Calculated properties

pristine W(110), HfCl4 adsorbed on a full inhibitor layer of imidazole (bound by imidazole → C3H3N2* + ½ H2; 6.1 per nm²), 1.48 nm² cell by transition-state theory on optB88-vdW//r2SCAN+rVV10 (remark: not checked against measurements; with estimated vibrations) -> Arrhenius activation energy of molecular desorption (250 °C) 1.06 eV, log10 of the rate constant of molecular desorption in s⁻¹ (150 °C) 5.6, log10 of the rate constant of molecular desorption in s⁻¹ (250 °C) 8.1, log10 of the rate constant of molecular desorption in s⁻¹ (350 °C) 9.7
bare C54-TiSi2(001), reaction [C2H3O2]* + Hf(NMe2)4 → NMe2* + [C2H3O2]Hf(NMe2)3* (Hf(NMe2)4 = tetrakis(dimethylamido)hafnium) at a full inhibitor layer of acetic acid (bound by AcOH → C2H3O2* + H*; 3.2 per nm²), 1.57 nm² cell, gas at 10 Pa by transition-state theory on optB88-vdW//r2SCAN+rVV10 (remark: not checked against measurements; from a constrained structure, not a true saddle; the product can fall back, so it assumes a further step that takes 1 s; the slab has a lower form; with estimated vibrations) -> log10 of the net rate per site in s⁻¹, ignoring competing reactions (150 °C) -13.1, log10 of the net rate per site in s⁻¹, ignoring competing reactions (250 °C) -14.5, log10 of the net rate per site in s⁻¹, ignoring competing reactions (350 °C) -15.4
Si<sub>0.5</sub>Ge<sub>0.5</sub>(100) with OH on each dimer's Si and H on its Ge, on alternate sides of the row, bis(ethylcyclopentadienyl)ruthenium adsorbed on a full inhibitor layer of (dimethylamino)trimethylsilane (bound by SiMe3(NMe2) + H* → SiC3H9* + C2H7N; 3.3 per nm²), 1.22 nm² cell by transition-state theory on HSE06-D3(BJ)//r2SCAN+rVV10 (remark: not checked against measurements; one random arrangement of the alloy; with estimated vibrations) -> log10 of the rate constant of molecular desorption in s⁻¹ (150 °C) 12.7
a-SiO<sub>2</sub> with a surface OH coverage of 4.1 per nm², reaction O-H* + Ru(acac)2(CO)2 → O-Ru(acac)(CO)2* + Hacac (Ru(acac)2(CO)2 = bis(acetylacetonato)dicarbonylruthenium) at a full inhibitor layer of bis(dimethylamino)dimethylsilane (bound by SiMe2(NMe2)2 + H* → SiC4H12N* + C2H7N; 2.1 per nm²), 1.45 nm² cell, gas at 10 Pa by transition-state theory on r2SCAN+rVV10 (remark: not checked against measurements; one patch of a glass that a learned potential made; the slab has a lower form; with estimated vibrations) -> Arrhenius activation energy of desorption of the gaseous product (250 °C) 1.08 eV, log10 of the prefactor of desorption of the gaseous product in s⁻¹ (250 °C) 18.9, log10 of the rate constant of desorption of the gaseous product in s⁻¹ (250 °C) 8.5